First-principles data

diamond cubic Si (Fd-3m), Sb on Si's site next to interstitial N, net spin 0 μB at charge +2 and 1 μB at charge +1 by DD-r2SCAN + one-dimensional multiphonon theory with HSE06 coupling (remark: such values missed their lab check badly, and real capture can be far faster) => direct multiphonon capture cross-section at 300 K (hole capture at charge +1) 1e-16 cm²
clean Mo(110), C atom (bonded to H and 2 C, and to Mo of the surface; C-C 1.43 to 1.45 Å, C-surface Mo 2.58 Å; one of 2 alike) of intact adsorbed benzotriazole, at a coverage of 0.89/nm² by PBEsol ΔSCF on r2SCAN+rVV10 geometries (remark: not checked against measurements) => core-level C 1s binding-energy shift (relative to C bonded to H and 2 C in gaseous benzotriazole, 1.38 and 1.41 Å from its heavy neighbours, after adding the adsorbate-free surface's work function) -1.22 eV
amorphous InGaZnO4, O atom (bonded to 2 In and 2 Zn; 3.67 Å from the defect) at interstitial H (charge -1; as H on metal; nearest metals Zn at 1.7 Å, In at 1.8 Å, Zn at 2.8 Å, In at 2.8 Å and Ga at 2.9 Å) by LAK on r2SCAN geometries (remark: such values missed their lab check; a learned potential made the glass; usually not the lowest form at this charge) => quadrupole coupling C_Q of ¹⁷O -2.94 MHz
gas-phase reaction Rh(cod)Cp → Rh(cyclo[CH2CH2CHCHCH2CHCHCH])Cp + H, cod: 1,5-cyclooctadiene by a collision-limit estimate on PBE0-D3(BJ) with Lindemann falloff (remark: not checked against measurements) => log10 of an upper bound on the rate constant in s⁻¹ (300 °C, in 100 Pa of N2) -15.5
fragmentation of adsorbed SiIN(CH3)2 into N(CH3)2 and SiI adspecies on Si-terminated Mo3Si(110) by harmonic transition-state theory on optB88-vdW//rev-vdW-DF2 (remark: the same calculation in rev-vdW-DF2 missed its lab check on barriers) => log10 of the forward rate constant in s⁻¹ (200 °C) 6.2, log10 of the forward rate constant in s⁻¹ (300 °C) 7.6, log10 of the forward rate constant in s⁻¹ (400 °C) 8.5, log10 of the backward rate constant in s⁻¹ (300 °C, per site at unit coverages) 9.8
C-type dysprosia, substitutional C on the O site by DD-RSH-CAM (remark: a further charge may be stable) => highest stable charge 4 e, lowest stable charge -2 e
single Pt atom on freestanding graphene with a divacancy whose 4 edge carbons each bind a single H, at its most stable site by r2SCAN+rVV10 (remark: a lower state that displaces an atom of the sheet isn't counted) => distance from the sheet's mid-plane 0.32 Å, Bader charge of Pt 0.37 e, Hirshfeld moment of Pt 0.00 μB, net spin moment 0 μB, shortest Pt-H distance 1.80 Å, shortest Pt-C distance 2.04 Å
CH3C(C)CHC(C)CH2 adsorbed on Ru(0001) with an O precoverage of 3.9 nm⁻², surface cell area 1.02 nm² by rev-vdW-DF2 (remark: this method missed its lab check on clean surfaces) => formation energy (against CH4(g) and H2(g)) 6.24 eV, change in adsorption energy from the clean surface (positive if weaker) 0.90 eV
amorphous 1:2:1 indium-gallium-zinc oxide, Ga atom (bonded to 4 O; to 5 O without the defect; 2.25 Å from the defect) at an O vacancy (charge +2; the missing O was bonded to 3 Ga; nearest metals Ga at 2.0 Å, Ga at 2.1 Å, Ga at 2.2 Å, Zn at 2.7 Å and Zn at 3.1 Å) by LAK on r2SCAN geometries (remark: such values missed their lab check; a learned potential made the glass) => quadrupole coupling C_Q of ⁷¹Ga 25.5 MHz
Ir(111), with a quarter layer of O in fcc hollows (2×2), C atom (bonded to H, O and 2 C) of intact adsorbed iPrOH, coverage 0.98 per nm² by PBEsol ΔSCF on r2SCAN+rVV10 geometries => core-level C 1s binding energy (from the Fermi level, calibrated to one measured line) 286.10 eV
tetragonal dimolybdenum boride by rev-vdW-DF2 => highest phonon frequency, without LO-TO splitting 560 cm-1, zero-point energy 0.054 eV/atom, vibrational entropy at 298 K per mole of formula units 66.8 J/(mol K)
monoclinic hafnia, interstitial H atom paired with substitutional C on the O site, O sublattice position coordinated by 3 Hf atoms, mean separation 2.08 Å, total spin magnetization 0 μB (charge state +1), 1 μB (charge state 0) by r2SCAN meta-GGA (remark: it has rearranged away from the named sites; a lower electronic state was found; one charge is never the lowest (negative U); the host also self-traps holes; such energies were too low in their lab check) => vertical emission energy if radiative (hole capture at charge 0) 0.21 eV